## Si [Fd-3m], interstitial hydrogen atom at a 90° Shockley partial dislocation, Burgers vector 1/6⟨112⟩, line along ⟨110⟩, glide plane (111), core structure: glide set, with the single-period reconstruction, one defect per 15.4 Å of line
HSE06 on r2SCAN geometries results
remark: the same calculation in r2SCAN missed its lab check; the clean core has a lower form, which was corrected for
Eb to the dislocation (Eb > 0 attractive), EF at midgap, q_core = 0, q_bulk = +1: 0.62 eV
binding energy to the dislocation in charge state +1 (positive = attractive): 0.43 eV
binding energy to the dislocation in charge state -1 (positive = attractive): 0.90 eV

## SiC [F-43m], interstitial hydrogen at the 90° Shockley partial with an carbon core, Burgers vector 1/6⟨112⟩, line along ⟨110⟩, glide plane (111), core structure: glide set, with the double-period reconstruction, one defect per 12.3 Å of line
HSE06 on r2SCAN geometries results
remark: the same calculation in r2SCAN missed its lab check in Si
Eb to the dislocation (Eb > 0 attractive), EF − E_VBM = 0.55 eV: 1.22 eV
Eb to the dislocation (Eb > 0 attractive), EF − E_VBM = 2.23 eV: 1.54 eV